{"formula": "Al₄ScP₅", "sg": "No. 82", "xc": "DFT-LDA", "remark": "without LO-TO splitting", "highest zone-center phonon [cm-1]": 427}
{"formula": "Cu₃NiMg₂", "sg": "No. 166", "xc": "PET-OMat-S (machine-learned potential)", "remark": "without LO-TO splitting", "highest zone-center phonon [cm-1]": 317}
{"formula": "In₆N₃PAs₂", "sg": "No. 157", "case": "pressure: 8 GPa", "xc": "r2SCAN meta-GGA", "remark": "without LO-TO splitting", "highest zone-center phonon [cm-1]": 540}
{"formula": "LiC₂S₂", "sg": "No. 12", "xc": "GGA-PBEsol", "remark": "without LO-TO splitting", "highest zone-center phonon [cm-1]": 1477}